We ran r2SCAN on the (100) surface of CaSi3 in I4/mmm (ending in 4 Si over Si) and found that its outward relaxation of surface Si atoms relative to the slab center is -0.31 Å.